Computed values

* PdIr2Sc4 (space group I4/mmm): DFT-r2SCAN energy of formation -0.90 eV/atom
* HfZn2O4 (space group P4122): B3LYP energy of formation -2.50 eV/atom
* NbTi8 (space group I4/mmm): r2SCAN+rVV10 energy of formation 0.10 eV/atom
* Be2Ho2GeO7 (space group P-421m): r2SCAN+rVV10 energy of formation -3.21 eV/atom
* Zr5MgN6 (space group C2/m): r2SCAN+rVV10 energy of formation -1.92 eV/atom
* BiSb3Te6 (space group R3m): r2SCAN+rVV10 energy of formation -0.17 eV/atom
* GaHf4Ge (space group P4/mcc): DFT-r2SCAN energy of formation -0.60 eV/atom
* yellow-phase rubidium tin iodide (space group Pnma): HSE06+D3 energy of formation -1.02 eV/atom
* K5Te3 (space group I4/m): r2SCAN+rVV10 energy of formation -1.18 eV/atom
* Cu2Ti3VP6O24 (space group P1): r2SCANh energy of formation -2.54 eV/atom
* HfAgRbTe3 (space group P21/m): DFT-HSE06 energy of formation -0.93 eV/atom
* NiZnLa2O6 (space group R-3): DFT-r2SCAN energy of formation -2.55 eV/atom
* PdPbF4 (space group I4/mcm): PBE0 energy of formation -1.95 eV/atom
* Cu2SiSe2S (space group Cmc21): B3LYP energy of formation -0.46 eV/atom
* Al2InN3 (space group Cmc21): HSE06+D3 energy of formation -1.06 eV/atom
* antiperovskite Mg3AsN (space group Pm-3m): r2SCAN+rVV10 energy of formation -0.92 eV/atom
* In2Mg2Te5 (space group P-3m1): rev-vdW-DF2 energy of formation -0.53 eV/atom
* ordered MgSiSb0.5P1.5 (space group C2): DFT-r2SCAN energy of formation -0.39 eV/atom
* AlMn3Sc2 (space group C2): DFT-r2SCAN energy of formation -0.26 eV/atom
* Ti2AsTe2 (space group R-3m): DFT-r2SCAN energy of formation -0.92 eV/atom
* ordered YSe0.8S0.2 (space group I4/mmm): r2SCAN+rVV10 energy of formation -2.09 eV/atom
* HfSrP2 (space group I-42d): DFT-r2SCAN energy of formation -1.08 eV/atom
* ordered Mg0.5Cd0.5Se (space group P-4m2): DFT-HSE06 energy of formation -1.08 eV/atom
* AgNaO (space group I4/mmm): r2SCAN+rVV10 energy of formation -0.90 eV/atom